First-principles data

r2SCAN + Boltzmann transport with a constant mean free path predicts that TiIrGe (space group Pnma, no. 62) (after r2SCAN structural relaxation, unit cell with b < a < c) (remark: this method missed its lab check; the bands' parts of the mean Hall coefficient nearly cancel, so unequal scattering could change even its sign) has an ordinary weak-field Hall coefficient at 295 K (negative if electron-like) (field along a) of -1.39 ×10⁻¹⁰ m³/C, an ordinary weak-field Hall coefficient at 295 K (negative if electron-like) (field along b) of 0.540 ×10⁻¹⁰ m³/C, an ordinary weak-field Hall coefficient at 295 K (negative if electron-like) (field along c) of -0.660 ×10⁻¹⁰ m³/C and an ordinary weak-field Hall coefficient at 295 K (negative if electron-like) (averaged over directions) of -0.503 ×10⁻¹⁰ m³/C.
LAK + Boltzmann transport with a constant mean free path predicts that Rh2Al9 (space group P21/c) (r2SCAN structure, axes a < b < c) (remark: the same calculation in r2SCAN missed its lab check) has an ordinary weak-field Hall coefficient at 295 K (negative if electron-like) (averaged over directions) of 4.81 ×10⁻¹⁰ m³/C.
HSE06 + Boltzmann transport with a constant relaxation time gives antiperovskite Y$_3$TlC (after r2SCAN structural relaxation) (remark: the same calculation in r2SCAN missed its lab check on Hall coefficients for a constant mean free path; its Fermi surface is small, so slight doping could change this greatly) an ordinary weak-field Hall coefficient at 295 K (negative if electron-like) of -231 ×10⁻¹⁰ m³/C.
PBEsol + Boltzmann transport with a constant mean free path predicts that Lu$_3$Cu$_4$Ge$_4$ (space group Immm, no. 71) (crystal structure from r²SCAN, cell edges a, b, c in order of increasing length) (remark: the same calculation in r2SCAN missed its lab check; a component's sign depends on the scattering that is assumed; so anisotropic that a polycrystal's value can lie far from the mean) has an ordinary weak-field Hall coefficient at 295 K (negative if electron-like) (field along a) of 6.39 ×10⁻¹⁰ m³/C, an ordinary weak-field Hall coefficient at 295 K (negative if electron-like) (field along b) of 2.74 ×10⁻¹⁰ m³/C, an ordinary weak-field Hall coefficient at 295 K (negative if electron-like) (field along c) of 10.5 ×10⁻¹⁰ m³/C and an ordinary weak-field Hall coefficient at 295 K (negative if electron-like) (averaged over directions) of 6.54 ×10⁻¹⁰ m³/C.
r2SCAN + Boltzmann transport with a constant relaxation time gives Y4PtGa12 (space group Im-3m) (r2SCAN structure) (remark: this method missed its lab check on Hall coefficients for a constant mean free path) an ordinary weak-field Hall coefficient at 295 K (negative if electron-like) of 5.14 ×10⁻¹⁰ m³/C.
PBEsol + Boltzmann transport with a constant mean free path gives Ni$_2$Ga (space group P6$_3$/mmc, no. 194) (after r2SCAN structural relaxation) (remark: the same calculation in r2SCAN missed its lab check; the lattice has imaginary phonons at 295 K in one or more functionals; a component's sign depends on the scattering that is assumed; so anisotropic that a polycrystal's value can lie far from the mean) an ordinary weak-field Hall coefficient at 295 K (negative if electron-like) (field along a) of 0.067 ×10⁻¹⁰ m³/C, an ordinary weak-field Hall coefficient at 295 K (negative if electron-like) (field along c) of 0.841 ×10⁻¹⁰ m³/C and an ordinary weak-field Hall coefficient at 295 K (negative if electron-like) (averaged over directions) of 0.325 ×10⁻¹⁰ m³/C.
HSE06 + Boltzmann transport with a constant relaxation time predicts that PdCu$_4$ (space group P4$_2$/m, no. 84) (after r2SCAN structural relaxation) (remark: the same calculation in r2SCAN missed its lab check on Hall coefficients for a constant mean free path) has an ordinary weak-field Hall coefficient at 295 K (negative if electron-like) (field along a) of -1.03 ×10⁻¹⁰ m³/C, an ordinary weak-field Hall coefficient at 295 K (negative if electron-like) (field along c) of 0.293 ×10⁻¹⁰ m³/C and an ordinary weak-field Hall coefficient at 295 K (negative if electron-like) (averaged over directions) of -0.587 ×10⁻¹⁰ m³/C.
r2SCAN + Boltzmann transport with electron-phonon scattering predicts that B20 PtGa (remark: this method missed its lab check on Hall coefficients for a constant mean free path) has an ordinary weak-field Hall coefficient at 295 K (negative if electron-like) of 3.88 ×10⁻¹⁰ m³/C and a phonon-limited Hall mobility at 295 K of 14 cm²/(V s).